Cs1 S8 Y5 (#12) | r2SCAN+rVV10 | dE_g/dP -40.3 meV/GPa | calculated slope of E_g versus the natural logarithm of volume 1.63 eV | calculated volume deformation potential of the minimum direct band gap 3.12 eV | bulk modulus (K) 40.4 GPa
Cl9 Mo2 Rb3 (#194) | r2SCAN+U+rVV10 | occupation n_4p per Rb atom 6.0 | centroid of the occupied Rb 4p PDOS (E_VBM = 0) -9.35 eV | occupation n_4d per Mo atom 4.6 | centroid of the occupied Mo 4d PDOS (E_VBM = 0) -2.68 eV | occupation n_3p per Cl atom 5.5 | centroid of the occupied Cl 3p PDOS (E_VBM = 0) -2.31 eV
Fe1 Rh3 Ti8 (#123) | r2SCAN | bulk modulus (K) 142 GPa
Al2 Co1 Ir2 Mn1 Ti2 (#115) | r2SCAN | d ln M/d ln V 1.09 | bulk modulus (K) 176 GPa
Ag3 Al4 Zn1 (#31) | r2SCAN | shear modulus 31.0 GPa | modulus of elasticity 83.9 GPa | ν 0.35 | mass density 6.37 g/cc | bulk modulus (K) 93.9 GPa | Ranganathan–Ostoja-Starzewski anisotropy index 1.3
LiNbO3-type MgSnO3 | r2SCAN + SOC | VB spin splitting 3 meV | conduction-electron spin splitting 0.00 meV
SbSBr (Pnma) | r2SCAN+rVV10 | stiffness coefficient c11 32.8 GPa | stiffness coefficient c12 13.4 GPa | stiffness coefficient c13 15.4 GPa | stiffness coefficient c22 68.7 GPa | stiffness coefficient c23 16.1 GPa | stiffness coefficient c33 32.5 GPa
Mg14ZrCu (P-6m2) | r2SCAN | Fermi-level density of states 0.39 per eV per atom
Sr2Pd3CuSb4 (P-4m2) | r2SCAN | mean net atomic charge of Sr from Bader analysis 1.44 e | mean net atomic charge of Pd from Bader analysis -0.70 e | mean net atomic charge of Cu from Bader analysis -0.06 e | mean net atomic charge of Sb from Bader analysis -0.18 e
LaCr3Ti4O12 (Im-3) | r2SCAN+U | L* 51 | a* -1 | b* 9 | C*_ab 9
Ag1 Ba1 Se2 (#123) | r2SCAN+rVV10 | mean net atomic charge of Ag from Bader analysis 0.34 e | mean net atomic charge of Ba from Bader analysis 1.47 e | mean net atomic charge of Se from Bader analysis -0.90 e
In4 Sc3 Zr2 (#12) | r2SCAN | Sc-3d N(E_F) per eV per Sc atom 0.70 | Zr-4d N(E_F) per eV per Zr atom 0.88 | In-5s N(E_F) per eV per In atom 0.013 | In-5p N(E_F) per eV per In atom 0.19
Sr3Pd8Cu (R3m) | r2SCAN | interband ε_2 at 0.5 eV 65 | interband ε_2 at 0.75 eV 37 | interband ε_2 at 1 eV 37 | interband ε_2 at 1.25 eV 29 | interband ε_2 at 1.5 eV 24 | interband ε_2 at 2 eV 15
Co1 Si1 Tb1 (#129) | r2SCAN | largest sphere-integrated spin magnetic moment (4f moments omitted) 0.91 μ_B
Ti2Ta3W2 (C2/m) | r2SCAN | shortest W–W bond length 2.73 Å | Ti–W nearest-neighbor distance 2.75 Å | Ta–W nearest-neighbor distance 2.76 Å
Ca2CoGa2 (C2/m) | r2SCAN | stiffness coefficient c46 0.9 GPa
B2 Ir3 Nd1 (#191), Ir-193 Moessbauer spectrometry | r2SCAN | Ir Mössbauer isomer shift with respect to iridium metal -0.01 mm/s
Hf2 Mg2 Sc3 (#65) | r2SCAN | mean net atomic charge of Sc from Bader analysis 0.86 e | mean net atomic charge of Mg from Bader analysis -0.10 e | mean net atomic charge of Hf from Bader analysis -1.20 e
Al7 Cu16 Tm6 (#225) | r2SCAN | compression modulus 108 GPa
Ag1 Cu2 Mg3 Y3 (#189) | r2SCAN | compression modulus 62 GPa
In1 Ir1 Ru1 Zr1 (#216) | r2SCAN | average Bader volume of Zr 12.2 Å^3 | average Bader volume of Ru 18.6 Å^3 | average Bader volume of Ir 21.8 Å^3 | average Bader volume of In 14.9 Å^3
SrZnGe3 (I4mm) | r2SCAN | interband ε_2 at 3 eV 20 | interband ε_2 at 5 eV 6.4
Cu2 Pd6 Pt1 (#136) | r2SCAN | site-projected magnetic moment of Pt 0.37 μ_B | site-projected magnetic moment of Cu 0.04 μ_B
Ce1 Cs2 Na2 S4 (#12) | r2SCAN + SOC | VB spin splitting 0.00 meV | coefficient α of the SOC-induced valence-band spin splitting 0.00 eV Å | conduction-electron spin splitting 0.00 meV | conduction-band spin-splitting coefficient α 0.00 eV Å